First-principles data

(101) surface of α-cristobalite SiO$_{2}$ with 4.9 Q³ silanols/nm², band of the bend of OH bonded to Ru and Si (one mode per cell) at the reacting site before the step O-Ru(EtCp)* + N2H4 → O-Ru(NHNH2)* + EtCpH (earlier: Ru(EtCp)(dmpd) binds at O-H and loses dmpd as Hdmpd; dmpd = 2,4-dimethylpentadienyl), cell area 1.6 nm² by DFT (PBEsol) (remark: such values missed their lab check in r2SCAN+rVV10; another conformer than in r2SCAN+rVV10) → harmonic vibrational frequency 1026 cm^-1